{"formula": "TaPaN3", "sg": "Cmcm, No. 63", "case": "wavelength: 633, thickness: 10", "xc": "r2SCAN meta-GGA", "CIELAB yellow-blue coordinate b*": -3, "C*": 3, "planar-surface α_s [%]": 60, "daylight transmittance at a film thickness of 10 nm [%]": 40, "spectral bandwidth of optical hyperbolicity [eV]": 0.50, "polarization-dependent reflectance difference (633 nm) [points]": 6}
{"formula": "CsTaSe3", "sg": "P63mc", "xc": "HSEsol", "formation enthalpy [eV/atom]": -1.1}
{"formula": "Mn2Mg8Ge5", "sg": "I4/m, No. 87", "xc": "r2SCAN+rVV10", "calculated smallest direct band-gap energy E_g,dir [eV]": 0.67}
{"formula": "PtBa", "sg": "P63/mmc, No. 194", "xc": "GGA-PBE", "density [g/cm³]": 8.89, "formation energy ΔE_cp relative to the most competing phases [meV atom⁻¹]": -58, "cohesive energy (E_coh) [eV/atom]": 4.51, "DOS at E_F [per eV per atom]": 0.25}
{"formula": "GaMnSc", "sg": "P4122, No. 91", "xc": "r2SCAN meta-GGA", "maximum atomic magnetic moment μ_max [μB]": 3.39, "μ_0M_s [T]": 0.00, "unsigned degree of spin polarisation at E_F [%]": 0.0, "lowest energy among non-FM spin configurations, referenced to FM [meV per magnetic atom]": -169}
{"formula": "ammonium chloride", "sg": "P-43m, No. 215", "xc": "diffusion Monte Carlo on cohesion (with LDA's fixed nodes, against r2SCAN+rVV10)", "diffusion Monte Carlo correction to the cohesive energy [eV/atom]": 0.00, "reduction in cohesive energy by diffusion Monte Carlo [eV/atom]": 0.00}
{"formula": "TiRb2TeO6", "sg": "R3, No. 146", "xc": "r2SCANh", "volume [A^3/atom]": 16}
{"formula": "ThPS", "sg": "P4/nmm, No. 129", "xc": "r2SCAN+rVV10", "density [g/cm³]": 7.64, "formation energy ΔE_cp relative to the most competing phases [meV atom⁻¹]": 15, "cohesive energy (E_coh) [eV/atom]": 6.11, "DOS at E_F [per eV per atom]": 0.31}
{"formula": "TaScEu2O6", "sg": "P21/c, No. 14", "xc": "GGA-PBE", "density [g/cm³]": 7.88, "formation energy ΔE_cp relative to the most competing phases [meV atom⁻¹]": -44, "cohesive energy (E_coh) [eV/atom]": 6.66}
{"formula": "NaOsO3", "sg": "Pnma", "xc": "r2SCAN meta-GGA", "net magnetic moment μ [μB/atom]": 0.0}
{"formula": "NiCoSi", "sg": "Pnma, No. 62", "xc": "r2SCAN meta-GGA", "remark": "the magnetic order is undecided", "maximum atomic magnetic moment μ_max [μB]": 1.20, "μ_0M_s [T]": 0.00, "unsigned degree of spin polarisation at E_F [%]": 0.0, "lowest energy among non-FM spin configurations, referenced to FM [meV per magnetic atom]": -2}
{"formula": "MnAcAsO", "sg": "P4/nmm, No. 129", "xc": "r2SCAN meta-GGA", "maximum atomic magnetic moment μ_max [μB]": 3.98, "μ_0M_s [T]": 0.00, "lowest energy among non-FM spin configurations, referenced to FM [meV per magnetic atom]": -451}
{"formula": "Os2LaAs2", "sg": "I4/mmm, No. 139", "xc": "r2SCAN meta-GGA", "density [g/cm³]": 11.47, "formation energy ΔE_cp relative to the most competing phases [meV atom⁻¹]": 304, "cohesive energy (E_coh) [eV/atom]": 5.70, "DOS at E_F [per eV per atom]": 0.50}
{"formula": "PdCo5", "sg": "P-62m, No. 189", "case": "double counting: fixed, kelvin: 600", "xc": "PBEsol+DMFT at 600 K with a fixed double counting", "share of the density of states projected onto magnetic ions at the poorer gap edge in dynamical mean-field theory (0 if there is no gap or a wide band sets it) [%]": 0.0, "DMFT average long-lived local moment per Co atom [μB]": 0.9}
{"formula": "TiFeS2I2", "sg": "Imm2, No. 44", "xc": "r2SCAN+rVV10", "volume [A^3/atom]": 25}
{"formula": "Nb2Cd3Cs2S9", "sg": "P1, No. 1", "xc": "r2SCAN meta-GGA", "density [g/cm³]": 3.47, "formation energy ΔE_cp relative to the most competing phases [meV atom⁻¹]": 66}
{"formula": "UGdN2", "sg": "R-3m, No. 166", "xc": "r2SCAN meta-GGA", "remark": "the magnetic order is undecided", "net magnetic moment μ [μB/atom]": 0.0}
{"formula": "VIrF6", "sg": "Fm-3m, No. 225", "xc": "r2SCAN meta-GGA", "remark": "the magnetic order is undecided", "net magnetic moment μ [μB/atom]": 0.2}
{"formula": "CdPoO3", "sg": "Cc", "xc": "r2SCAN+rVV10", "incompressibility [GPa]": 69}
{"formula": "OsMnO4", "sg": "P21/c, No. 14", "xc": "r2SCAN meta-GGA", "maximum atomic magnetic moment μ_max [μB]": 2.57, "μ_0M_s [T]": 0.00, "lowest energy among non-FM spin configurations, referenced to FM [meV per magnetic atom]": -42}
{"formula": "MgYCsTeSe2", "sg": "Cmcm, No. 63", "xc": "HSE06 under pressure (with r2SCAN+rVV10's cells and pressures)", "HSE06 volume deformation potential of the minimum direct band gap [eV]": 0.96}
{"formula": "Hf4Y2O11", "sg": "Cm, No. 8", "xc": "GGA-PBE", "volume [A^3/atom]": 13}
{"formula": "C11b Ni2Ta", "xc": "GGA-PBE", "calculated bandgap energy [eV]": 0.0}
{"formula": "potassium hydrogen difluoride", "sg": "Cmc21, No. 36", "xc": "r2SCAN meta-GGA", "net magnetic moment μ [μB/atom]": 0.0}
{"formula": "Hg3Cl2", "sg": "Pa-3, No. 205", "xc": "r2SCAN+rVV10", "density [g/cm³]": 6.56, "formation energy ΔE_cp relative to the most competing phases [meV atom⁻¹]": 152, "cohesive energy (E_coh) [eV/atom]": 1.41}
{"formula": "TcCrK2O6", "sg": "Fm-3m, No. 225", "xc": "r2SCAN meta-GGA", "density [g/cm³]": 4.74, "formation energy ΔE_cp relative to the most competing phases [meV atom⁻¹]": 124, "cohesive energy (E_coh) [eV/atom]": 4.74}
{"formula": "lithium hexafluoromolybdate(IV)", "sg": "P42/mnm, No. 136", "xc": "GGA-PBE", "maximum atomic magnetic moment μ_max [μB]": 1.08, "μ_0M_s [T]": 0.22, "unsigned degree of spin polarisation at E_F [%]": 100, "lowest energy among non-FM spin configurations, referenced to FM [meV per magnetic atom]": 0.0}
{"formula": "GaTiZr", "sg": "P63/mmc, No. 194", "xc": "GGA-PBE", "density [g/cm³]": 6.29, "formation energy ΔE_cp relative to the most competing phases [meV atom⁻¹]": 82, "cohesive energy (E_coh) [eV/atom]": 5.08, "DOS at E_F [per eV per atom]": 1.22}
{"formula": "Sc6Be3Si8", "sg": "P-62m", "xc": "r2SCAN meta-GGA", "net magnetic moment μ [μB/atom]": 0.0}
{"formula": "CrTlSe2", "sg": "R3m, No. 160", "xc": "r2SCAN meta-GGA", "density [g/cm³]": 7.29, "formation energy ΔE_cp relative to the most competing phases [meV atom⁻¹]": -4, "cohesive energy (E_coh) [eV/atom]": 3.38, "DOS at E_F [per eV per atom]": 0.06}
{"formula": "MnO", "sg": "P63/mmc", "case": "transition: Néel", "xc": "r2SCAN+U fit to orders, mean field", "molecular-field Néel point (fit to ordered spin states) [K]": 258}
{"formula": "Mn2PbBaO6", "sg": "P63mc, No. 186", "xc": "r2SCAN meta-GGA", "net magnetic moment μ [μB/atom]": 0.0}